First-principles data

We ran PET-OMAD-S (machine-learned potential) on tetragonal Tl2Se5 (I4/m) (remark: without LO-TO splitting) and found that its maximum zone-center phonon frequency (no LO-TO splitting) is 200 cm^-1. We ran BLYP on cubic perovskite CsMgCl3 (Pm-3m) and found that its εs is 14.5. When ZnInGaTeS3 (P1) is calculated with MACE-MPA-0 (machine-learned potential), the incompressibility is 40 GPa. We ran hybrid DFT (HSE06) on Hf2Pt2ZnHg (C2/m) (+0.8% biaxial strain in the (001) plane) and found that its calculated band gap is 0.00 eV. When tetragonal Na2HgTe2 (I4/mmm) is calculated with DFT (r2SCAN), the electron band mass is 0.28 m0. When monoclinic InGa2Te2Se (Cm) ((001)-plane biaxial strain: -3%) is calculated with r2SCAN+rVV10, the calculated min. direct gap is 1.506 eV. In the lab, unstrained Fe3Ge (cubic L1_2 (ε1), Pm-3m) shows a saturation moment per atom of 1.65 μB (0 K). We ran LDA+SOC on L12 Fe3Ge ((001)-plane biaxial strain: -1.6%) and found that its magnetic moment per atom is 1.55 μB/atom. We ran optPBE-vdW on HfRh3 (R-3m) and found that its N(E) within ~0.4 eV of EF is 0.951 states/eV per atom. We ran DFT-PBEsol on cubic Rb2SeI6 (Fm-3m) and found that its extraordinary minus ordinary refractive index is 0.000. We ran PBEsol+U on tetragonal BTaO4 (I41/amd) and found that its calculated band gap is 3.53 eV. We ran revPBE0 on rhombohedral PbSnSeTe (R3m) and found that its calculated band gap is 0.88 eV. When 2H-WTe2 (P63/mmc) is calculated with DFT (LDA), the calculated min. direct gap is 1.089 eV.